Simulation summary

## chlorinated α-Al2O3(0001), with 5.1 terminal Cl and 5.1 bridging OH per nm², reaction O-H* + SiH2(NEt2)2 → O-SiH2(NEt2)* + HNEt2 (first ligand exchange), 1.37 nm² cell
r²SCAN+rVV10 results
remark: this method missed its lab check on barriers; the path ends above the lowest product, and the step's own rise may be far lower
overall barrier (largest rise from any state to a later one, desorption included): 2.42 eV

## inward diffusion of N at the Mo(100) surface, 1.3 N atoms/nm², from its most stable site up to 2.15 Å deep to that 2.15 to 4.3 Å deep
r²SCAN+rVV10 on rescaled rev-vdW-DF2 geometries results
remark: the same calculation in rev-vdW-DF2 missed its lab check; run without spin, though it may be magnetic
overall barrier (without zero-point energy): 1.56 eV

## H/Si(100)-(2×1) with one H at each end of every dimer, reaction Si-H* + InMe2(dmp) → Si-InMe(dmp)* + CH4 (ligand exchange on a hydrogen-ended surface; dmp = 3-dimethylaminopropyl), 1.18 nm² surface cell
r²SCAN+rVV10 results
remark: not checked against measurements; includes a rearrangement after desorption
overall barrier (largest rise from any state to a later one, desorption included): 1.23 eV

## In₂O₃(111) (bixbyite, Ia-3, clean surface), etch step *OH + *OH → *O + H2O(g) (H2O forming from OH and a neighbouring OH; once the site has reacted with 2 HCl), 1.78 nm² supercell
HSE06-D3(BJ)//r²SCAN+rVV10 results
remark: not checked against measurements; a better way to the gas may need less; the initial surface may have a lower form
overall barrier (largest rise from any state to a later one, desorption included): 2.66 eV

## monoclinic ZrO₂(-111) hydroxylated to 4.5 bridging OH/nm², reaction O-H* + Zr(OtBu)4 → O-Zr(OtBu)3* + tBuOH (first ligand exchange), 1.33 nm² surface cell
HSE06-D3(BJ)//r²SCAN+rVV10 results
remark: r2SCAN+rVV10 missed its lab check on barriers; the path ends above the lowest product, and the step's own rise may be far lower
overall barrier (largest rise from any state to a later one, desorption included): 1.58 eV

## near-surface O diffusion into the Sc-terminated ScSi(010) slab, unit-cell axes c < a < b, O (1.7 nm⁻²), minimum-energy surface site to minimum-energy site at most 2.15 Å deep
RPBE on rescaled rev-vdW-DF2 geometries results
remark: not checked against measurements; run without spin, though it may be magnetic
overall barrier (without zero-point energy): 2.43 eV